Relaxed structures from a DFT study of RuCl2(CO)3 adsorbed on Ru(0001) precovered with 7.9 CO per nm²

They can include metastable forms and reference structures, such as a clean host or a free molecule. Learned potentials proposed many of the starting structures, and made any amorphous part.

A slab (C11Cl2O11Ru65), relaxed in rev-vdW-DF2 with the first 32 atoms held:
89
Lattice="10.8425 0 0 -5.4212 9.3898 0 0 0 25" pbc="T T F"
Ru 0 1.565 6
Ru 2.711 1.565 6
Ru 5.421 1.565 6
Ru 8.132 1.565 6
Ru -1.355 3.912 6
Ru 1.355 3.912 6
Ru 4.066 3.912 6
Ru 6.777 3.912 6
Ru -2.711 6.26 6
Ru 0 6.26 6
Ru 2.711 6.26 6
Ru 5.421 6.26 6
Ru -4.066 8.607 6
Ru -1.355 8.607 6
Ru 1.355 8.607 6
Ru 4.066 8.607 6
Ru 1.355 0.783 8.138
Ru 4.066 0.783 8.138
Ru 6.777 0.783 8.138
Ru 9.487 0.783 8.138
Ru 0 3.13 8.138
Ru 2.711 3.13 8.138
Ru 5.421 3.13 8.138
Ru 8.132 3.13 8.138
Ru -1.355 5.477 8.138
Ru 1.355 5.477 8.138
Ru 4.066 5.477 8.138
Ru 6.777 5.477 8.138
Ru -2.711 7.825 8.138
Ru 0 7.825 8.138
Ru 2.711 7.825 8.138
Ru 5.421 7.825 8.138
Ru -1.354 3.922 10.247
Ru 6.793 3.921 10.242
Ru 0.013 6.264 10.245
Ru 1.372 8.601 10.245
Ru 4.077 8.604 10.236
Ru 0.02 1.556 10.266
Ru 2.715 1.557 10.253
Ru 5.437 1.564 10.255
Ru 8.138 1.565 10.25
Ru 1.367 3.919 10.252
Ru 4.073 3.924 10.275
Ru -2.7 6.274 10.268
Ru 2.724 6.254 10.26
Ru 5.425 6.255 10.271
Ru -4.062 8.602 10.263
Ru -1.355 8.598 10.252
Ru 4.123 0.779 12.293
Ru 6.767 0.773 12.322
Ru 5.427 3.095 12.346
Ru -0.018 3.158 12.306
Ru 1.351 0.835 12.44
Ru 9.498 0.781 12.392
Ru 8.144 3.144 12.41
Ru 2.735 3.164 12.356
Ru -1.355 5.493 12.401
Ru 1.362 5.471 12.388
Ru 4.058 5.468 12.36
Ru 6.785 5.513 12.428
Ru 0.017 7.839 12.363
Ru 2.728 7.813 12.392
Ru -2.688 7.896 12.383
Ru 5.436 7.871 12.426
C 8.58 1.749 13.933
C 6.969 4.056 13.875
C 5.219 9.276 13.934
C 6.017 6.62 13.979
C 1.16 2.172 14.128
C 3.509 3.582 14.212
C 1.297 5.32 14.283
C -1.563 5.506 14.298
C 2.981 7.687 14.278
C 0.156 7.884 14.269
Cl 5.511 1.398 14.37
O 0.196 2.839 14.48
Ru 2.947 1.71 14.603
O 3.968 4.63 14.605
Cl -2.627 8.643 14.75
O 6.786 3.952 15.037
O 8.443 1.675 15.097
O 5.937 6.595 15.147
O 5.278 9.353 15.11
O 1.286 5.216 15.43
O -1.678 5.508 15.443
O 3.115 7.604 15.417
O 0.256 7.909 15.416
C 2.735 2.052 16.488
O 2.539 2.321 17.585

A slab (C11Cl2O11Ru65), relaxed in rev-vdW-DF2 with the first 32 atoms held:
89
Lattice="10.8425 0 0 -5.4212 9.3898 0 0 0 25" pbc="T T F"
Ru 0 1.565 6
Ru 2.711 1.565 6
Ru 5.421 1.565 6
Ru 8.132 1.565 6
Ru -1.355 3.912 6
Ru 1.355 3.912 6
Ru 4.066 3.912 6
Ru 6.777 3.912 6
Ru -2.711 6.26 6
Ru 0 6.26 6
Ru 2.711 6.26 6
Ru 5.421 6.26 6
Ru -4.066 8.607 6
Ru -1.355 8.607 6
Ru 1.355 8.607 6
Ru 4.066 8.607 6
Ru 1.355 0.783 8.138
Ru 4.066 0.783 8.138
Ru 6.777 0.783 8.138
Ru 9.487 0.783 8.138
Ru 0 3.13 8.138
Ru 2.711 3.13 8.138
Ru 5.421 3.13 8.138
Ru 8.132 3.13 8.138
Ru -1.355 5.477 8.138
Ru 1.355 5.477 8.138
Ru 4.066 5.477 8.138
Ru 6.777 5.477 8.138
Ru -2.711 7.825 8.138
Ru 0 7.825 8.138
Ru 2.711 7.825 8.138
Ru 5.421 7.825 8.138
Ru 5.429 1.568 10.249
Ru 6.787 3.924 10.248
Ru 0.003 6.256 10.245
Ru 1.373 8.603 10.249
Ru 4.075 8.6 10.246
Ru 0.02 1.552 10.26
Ru 2.711 1.553 10.252
Ru 8.136 1.56 10.252
Ru -1.348 3.918 10.253
Ru 1.352 3.911 10.265
Ru 4.065 3.922 10.272
Ru -2.703 6.267 10.271
Ru 2.719 6.251 10.27
Ru 5.413 6.256 10.278
Ru -4.057 8.598 10.261
Ru -1.359 8.592 10.253
Ru 4.107 0.771 12.281
Ru 6.751 0.81 12.323
Ru -0.041 3.111 12.329
Ru 5.437 3.116 12.3
Ru 1.347 0.821 12.398
Ru 9.444 0.782 12.352
Ru 2.72 3.146 12.362
Ru 8.126 3.152 12.373
Ru -1.356 5.505 12.399
Ru 1.343 5.451 12.401
Ru 4.067 5.453 12.363
Ru 6.742 5.496 12.399
Ru 0.031 7.847 12.359
Ru 2.733 7.787 12.402
Ru -2.681 7.889 12.383
Ru 5.434 7.867 12.405
C 8.746 0.696 14.136
C 1.059 1.963 14.133
C 3.436 3.515 14.236
C 3.113 7.263 14.197
C 0.384 8.006 14.232
C 5.549 8.484 14.209
C 8.044 3.337 14.27
C 1.221 5.175 14.276
C -1.463 5.748 14.279
C 6.454 5.76 14.266
Cl 5.582 1.627 14.363
O 0.096 2.619 14.518
Ru 2.899 1.635 14.593
O 3.986 4.5 14.663
Cl -2.448 8.6 14.749
O 8.466 0.647 15.259
O 3.256 7.057 15.325
O 5.546 8.721 15.341
O 7.989 3.4 15.418
O 1.191 5.02 15.419
O -1.51 5.862 15.425
O 6.328 5.872 15.406
O 0.567 8.095 15.368
C 2.69 1.981 16.477
O 2.49 2.249 17.574

A slab (C11Cl2O11Ru65), relaxed in rev-vdW-DF2 with the first 32 atoms held:
89
Lattice="10.8425 0 0 -5.4212 9.3898 0 0 0 25" pbc="T T F"
Ru 0 1.565 6
Ru 2.711 1.565 6
Ru 5.421 1.565 6
Ru 8.132 1.565 6
Ru -1.355 3.912 6
Ru 1.355 3.912 6
Ru 4.066 3.912 6
Ru 6.777 3.912 6
Ru -2.711 6.26 6
Ru 0 6.26 6
Ru 2.711 6.26 6
Ru 5.421 6.26 6
Ru -4.066 8.607 6
Ru -1.355 8.607 6
Ru 1.355 8.607 6
Ru 4.066 8.607 6
Ru 1.355 0.783 8.138
Ru 4.066 0.783 8.138
Ru 6.777 0.783 8.138
Ru 9.487 0.783 8.138
Ru 0 3.13 8.138
Ru 2.711 3.13 8.138
Ru 5.421 3.13 8.138
Ru 8.132 3.13 8.138
Ru -1.355 5.477 8.138
Ru 1.355 5.477 8.138
Ru 4.066 5.477 8.138
Ru 6.777 5.477 8.138
Ru -2.711 7.825 8.138
Ru 0 7.825 8.138
Ru 2.711 7.825 8.138
Ru 5.421 7.825 8.138
Ru 0 1.551 10.25
Ru 5.41 1.558 10.241
Ru -1.362 3.908 10.247
Ru 1.37 3.901 10.229
Ru 5.43 6.209 10.232
Ru 0.014 6.256 10.245
Ru 2.716 1.571 10.261
Ru 8.136 1.573 10.262
Ru 4.055 3.909 10.277
Ru 6.801 3.909 10.281
Ru -2.697 6.254 10.253
Ru 2.711 6.261 10.255
Ru -4.052 8.617 10.264
Ru -1.343 8.609 10.268
Ru 1.367 8.594 10.274
Ru 4.055 8.625 10.278
Ru 5.42 7.838 12.233
Ru -2.717 7.814 12.31
Ru 1.384 0.764 12.444
Ru 4.041 0.773 12.354
Ru 6.805 0.766 12.427
Ru 9.524 0.787 12.369
Ru 0.024 3.108 12.377
Ru 2.688 3.129 12.358
Ru 8.16 3.116 12.375
Ru -1.345 5.443 12.39
Ru 1.362 5.491 12.4
Ru 4.069 5.507 12.367
Ru 6.815 5.51 12.398
Ru -0.047 7.817 12.415
Ru 2.755 7.82 12.426
Ru 5.419 3.126 12.515
C 3.979 3.84 13.844
C 6.796 3.897 13.845
C 5.526 1.545 13.874
C 2.006 9.12 13.978
C 0.533 3.149 14.209
C -0.579 7.976 14.237
C -1.389 5.187 14.279
C 1.401 5.82 14.27
Cl -3.641 7.041 14.437
Cl 4.039 6.957 14.384
C 1.846 0.698 14.487
Ru 5.607 8.944 14.703
O 5.369 1.447 15.04
O 3.81 3.93 15.013
O 6.923 3.933 15.025
O 2.025 8.962 15.143
C 9.852 0.942 15.177
O 2.699 1.057 15.216
O 0.798 3.2 15.333
O -1.413 5.068 15.424
O 1.419 5.985 15.411
O -0.83 8.065 15.359
O 9.186 1.741 15.679
C -4.968 8.73 16.601
O -4.774 8.647 17.726

A slab (C11Cl2O11Ru65), relaxed in rev-vdW-DF2 with the first 32 atoms held:
89
Lattice="10.8425 0 0 -5.4212 9.3898 0 0 0 25" pbc="T T F"
Ru 0 1.565 6
Ru 2.711 1.565 6
Ru 5.421 1.565 6
Ru 8.132 1.565 6
Ru -1.355 3.912 6
Ru 1.355 3.912 6
Ru 4.066 3.912 6
Ru 6.777 3.912 6
Ru -2.711 6.26 6
Ru 0 6.26 6
Ru 2.711 6.26 6
Ru 5.421 6.26 6
Ru -4.066 8.607 6
Ru -1.355 8.607 6
Ru 1.355 8.607 6
Ru 4.066 8.607 6
Ru 1.355 0.783 8.138
Ru 4.066 0.783 8.138
Ru 6.777 0.783 8.138
Ru 9.487 0.783 8.138
Ru 0 3.13 8.138
Ru 2.711 3.13 8.138
Ru 5.421 3.13 8.138
Ru 8.132 3.13 8.138
Ru -1.355 5.477 8.138
Ru 1.355 5.477 8.138
Ru 4.066 5.477 8.138
Ru 6.777 5.477 8.138
Ru -2.711 7.825 8.138
Ru 0 7.825 8.138
Ru 2.711 7.825 8.138
Ru 5.421 7.825 8.138
Ru 0.011 1.566 10.242
Ru 5.426 1.571 10.23
Ru 6.778 3.917 10.249
Ru 2.724 6.248 10.241
Ru -4.051 8.595 10.25
Ru 1.359 8.605 10.245
Ru 2.713 1.566 10.255
Ru 8.135 1.555 10.26
Ru -1.348 3.921 10.251
Ru 1.374 3.906 10.296
Ru 4.054 3.916 10.274
Ru -2.703 6.264 10.265
Ru 0.013 6.254 10.255
Ru 5.415 6.254 10.252
Ru -1.361 8.597 10.26
Ru 4.073 8.609 10.258
Ru 1.355 0.796 12.326
Ru 4.1 0.774 12.294
Ru 9.472 0.792 12.322
Ru -0.043 3.096 12.331
Ru 5.418 3.126 12.307
Ru 6.783 0.79 12.373
Ru 8.132 3.125 12.376
Ru -1.374 5.486 12.392
Ru 1.343 5.451 12.426
Ru 4.061 5.512 12.377
Ru 6.729 5.479 12.399
Ru 0.005 7.819 12.363
Ru -2.698 7.867 12.379
Ru 2.725 7.855 12.421
Ru 5.442 7.865 12.396
Ru 2.756 3.15 12.496
C 3.22 6.597 13.95
C 2.703 9.326 13.858
C 0.925 1.734 14.106
C 1.036 4.965 14.238
Cl 5.408 1.481 14.334
C 8.049 2.995 14.277
C -1.658 5.547 14.272
C 6.295 5.479 14.252
C 0.283 7.779 14.257
C 5.426 8.281 14.259
O -0.08 2.328 14.491
C 3.306 3.311 14.546
Ru 2.742 1.361 14.584
Cl -2.574 8.365 14.781
O 8.192 0.105 15.026
O 3.213 6.581 15.125
O 3.779 4.036 15.336
O 7.984 2.912 15.423
O 0.93 4.742 15.365
O 6.119 5.486 15.393
O -1.769 5.57 15.419
O 0.46 7.767 15.395
O 5.342 8.511 15.385
C 2.394 1.588 16.47
O 2.101 1.76 17.565

A slab (C11Cl2O11Ru65), relaxed in rev-vdW-DF2 with the first 32 atoms held:
89
Lattice="10.8425 0 0 -5.4212 9.3898 0 0 0 25" pbc="T T F"
Ru 0 1.565 6
Ru 2.711 1.565 6
Ru 5.421 1.565 6
Ru 8.132 1.565 6
Ru -1.355 3.912 6
Ru 1.355 3.912 6
Ru 4.066 3.912 6
Ru 6.777 3.912 6
Ru -2.711 6.26 6
Ru 0 6.26 6
Ru 2.711 6.26 6
Ru 5.421 6.26 6
Ru -4.066 8.607 6
Ru -1.355 8.607 6
Ru 1.355 8.607 6
Ru 4.066 8.607 6
Ru 1.355 0.783 8.138
Ru 4.066 0.783 8.138
Ru 6.777 0.783 8.138
Ru 9.487 0.783 8.138
Ru 0 3.13 8.138
Ru 2.711 3.13 8.138
Ru 5.421 3.13 8.138
Ru 8.132 3.13 8.138
Ru -1.355 5.477 8.138
Ru 1.355 5.477 8.138
Ru 4.066 5.477 8.138
Ru 6.777 5.477 8.138
Ru -2.711 7.825 8.138
Ru 0 7.825 8.138
Ru 2.711 7.825 8.138
Ru 5.421 7.825 8.138
Ru 2.716 1.575 10.249
Ru 5.427 1.563 10.248
Ru -1.36 3.899 10.239
Ru 1.375 3.903 10.238
Ru 5.426 6.204 10.224
Ru 0.001 6.266 10.235
Ru 0.009 1.556 10.252
Ru 8.147 1.569 10.258
Ru 4.054 3.914 10.28
Ru 6.8 3.916 10.283
Ru -2.703 6.255 10.255
Ru 2.707 6.252 10.26
Ru -4.041 8.63 10.261
Ru -1.337 8.608 10.285
Ru 1.35 8.605 10.283
Ru 4.051 8.625 10.257
Ru 5.429 7.851 12.205
Ru 1.345 0.778 12.347
Ru 4.029 0.788 12.418
Ru 6.791 0.786 12.423
Ru 0.012 3.111 12.4
Ru 2.684 3.106 12.365
Ru 8.161 3.114 12.371
Ru -1.348 5.477 12.385
Ru 1.349 5.475 12.393
Ru 4.049 5.509 12.379
Ru 6.79 5.524 12.395
Ru -2.725 7.809 12.397
Ru -0.01 7.793 12.422
Ru 2.724 7.811 12.385
Ru 9.503 0.789 12.463
Ru 5.42 3.128 12.532
C 4.011 3.893 13.838
C 6.845 3.922 13.834
C 1.395 8.65 13.828
C -1.426 8.675 13.837
C 5.476 1.617 13.927
C 0.04 3.154 14.29
C -1.387 5.566 14.287
C 1.416 5.574 14.292
Cl -3.868 6.984 14.425
Cl 3.886 7.033 14.409
C 9.287 0.905 14.543
Ru 5.429 8.949 14.646
O 3.818 3.95 15.008
O 7.027 3.959 15.007
O 1.391 8.533 15.008
O -1.419 8.566 15.018
C 1.398 0.77 15.055
O 5.438 1.542 15.102
O 8.59 1.44 15.322
O 0.04 3.193 15.443
O -1.414 5.63 15.435
O 1.467 5.644 15.439
O 2.227 1.382 15.578
C 5.152 8.823 16.561
O 4.965 8.815 17.688

A slab (C11Cl2O11Ru65), relaxed in rev-vdW-DF2 with the first 32 atoms held:
89
Lattice="10.8425 0 0 -5.4212 9.3898 0 0 0 25" pbc="T T F"
Ru 0 1.565 6
Ru 2.711 1.565 6
Ru 5.421 1.565 6
Ru 8.132 1.565 6
Ru -1.355 3.912 6
Ru 1.355 3.912 6
Ru 4.066 3.912 6
Ru 6.777 3.912 6
Ru -2.711 6.26 6
Ru 0 6.26 6
Ru 2.711 6.26 6
Ru 5.421 6.26 6
Ru -4.066 8.607 6
Ru -1.355 8.607 6
Ru 1.355 8.607 6
Ru 4.066 8.607 6
Ru 1.355 0.783 8.138
Ru 4.066 0.783 8.138
Ru 6.777 0.783 8.138
Ru 9.487 0.783 8.138
Ru 0 3.13 8.138
Ru 2.711 3.13 8.138
Ru 5.421 3.13 8.138
Ru 8.132 3.13 8.138
Ru -1.355 5.477 8.138
Ru 1.355 5.477 8.138
Ru 4.066 5.477 8.138
Ru 6.777 5.477 8.138
Ru -2.711 7.825 8.138
Ru 0 7.825 8.138
Ru 2.711 7.825 8.138
Ru 5.421 7.825 8.138
Ru 6.787 3.906 10.246
Ru -0.008 6.251 10.25
Ru -4.048 8.611 10.25
Ru -1.349 8.603 10.238
Ru 0.005 1.565 10.255
Ru 2.711 1.558 10.253
Ru 5.426 1.572 10.258
Ru 8.141 1.552 10.259
Ru -1.353 3.907 10.253
Ru 1.361 3.902 10.254
Ru 4.075 3.909 10.268
Ru -2.695 6.26 10.257
Ru 2.726 6.263 10.29
Ru 5.418 6.274 10.28
Ru 1.371 8.598 10.264
Ru 4.054 8.588 10.275
Ru 9.487 0.75 12.319
Ru 1.329 0.776 12.304
Ru 5.442 3.142 12.307
Ru 1.325 5.459 12.298
Ru 6.766 5.45 12.291
Ru 5.404 7.857 12.343
Ru 4.028 0.766 12.386
Ru 6.763 0.788 12.399
Ru 0.022 3.129 12.4
Ru 2.739 3.137 12.413
Ru 8.141 3.104 12.392
Ru -1.354 5.462 12.399
Ru 4.079 5.485 12.4
Ru -2.726 7.795 12.419
Ru 0.007 7.82 12.369
Ru 2.701 7.806 12.444
C 2.635 6.307 13.965
C 3.397 0.603 14.177
C 6.231 1.213 14.182
C -3.137 7.464 14.225
Cl 0.03 0.099 14.257
C 8.309 2.92 14.275
C 0.347 3.034 14.268
C 3.121 3.308 14.257
C -1.256 5.411 14.297
C 0.066 7.913 14.271
Cl 5.731 4.955 14.398
O 1.642 5.689 14.409
Ru 4.217 6.951 14.904
O 3.136 0.572 15.304
O 5.96 1.465 15.28
O -3.387 7.316 15.35
O 8.399 2.815 15.421
O 0.483 2.967 15.412
O 3.338 3.404 15.388
O -1.199 5.393 15.448
O 0.087 7.963 15.423
C 3.285 8.356 15.717
O 2.737 9.175 16.311
C 4.046 6.097 16.578
O 3.883 5.576 17.59

A slab (C11Cl2O11Ru65), relaxed in rev-vdW-DF2 with the first 32 atoms held:
89
Lattice="10.8425 0 0 -5.4212 9.3898 0 0 0 25" pbc="T T F"
Ru 0 1.565 6
Ru 2.711 1.565 6
Ru 5.421 1.565 6
Ru 8.132 1.565 6
Ru -1.355 3.912 6
Ru 1.355 3.912 6
Ru 4.066 3.912 6
Ru 6.777 3.912 6
Ru -2.711 6.26 6
Ru 0 6.26 6
Ru 2.711 6.26 6
Ru 5.421 6.26 6
Ru -4.066 8.607 6
Ru -1.355 8.607 6
Ru 1.355 8.607 6
Ru 4.066 8.607 6
Ru 1.355 0.783 8.138
Ru 4.066 0.783 8.138
Ru 6.777 0.783 8.138
Ru 9.487 0.783 8.138
Ru 0 3.13 8.138
Ru 2.711 3.13 8.138
Ru 5.421 3.13 8.138
Ru 8.132 3.13 8.138
Ru -1.355 5.477 8.138
Ru 1.355 5.477 8.138
Ru 4.066 5.477 8.138
Ru 6.777 5.477 8.138
Ru -2.711 7.825 8.138
Ru 0 7.825 8.138
Ru 2.711 7.825 8.138
Ru 5.421 7.825 8.138
Ru 2.718 1.561 10.246
Ru 5.43 1.552 10.239
Ru -1.359 3.903 10.241
Ru 1.355 3.912 10.249
Ru 4.068 3.906 10.226
Ru -4.048 8.606 10.226
Ru -1.348 8.589 10.234
Ru 0.004 1.573 10.267
Ru 8.138 1.562 10.301
Ru 6.776 3.92 10.256
Ru -2.708 6.247 10.256
Ru -0.007 6.254 10.255
Ru 2.722 6.254 10.278
Ru 5.424 6.253 10.271
Ru 1.367 8.604 10.261
Ru 4.061 8.58 10.283
Ru 1.356 0.748 12.294
Ru 6.776 0.763 12.335
Ru 1.318 5.477 12.315
Ru 5.433 7.831 12.309
Ru 9.491 0.748 12.36
Ru 4.065 0.767 12.385
Ru -0.015 3.097 12.442
Ru 2.676 3.094 12.389
Ru 5.43 3.096 12.386
Ru 8.117 3.073 12.443
Ru -1.363 5.466 12.398
Ru 4.05 5.479 12.443
Ru 6.757 5.504 12.353
Ru -2.704 7.81 12.369
Ru 0.027 7.841 12.386
Ru 2.721 7.843 12.413
C 4.068 3.766 13.833
C -1.374 2.63 13.945
C 6.684 2.577 13.923
C 1.381 2.94 13.982
C 2.774 6.224 13.974
C 3.952 0.994 14.274
C -1.197 5.374 14.295
C -2.636 7.859 14.271
C 0.26 8.032 14.259
Cl -5.184 9.372 14.329
O 1.73 5.699 14.414
Cl 6.277 5.753 14.705
Ru 4.244 7.177 14.84
O 4.054 3.823 15.019
O 6.667 2.371 15.083
O -1.393 2.453 15.11
O 1.386 2.873 15.152
O 3.9 1.12 15.416
O -1.09 5.33 15.44
O -2.593 7.913 15.422
O 0.353 8.115 15.407
C 3.208 8.559 15.598
O 8.114 0.015 16.179
C 4.006 6.327 16.516
O 3.808 5.789 17.508
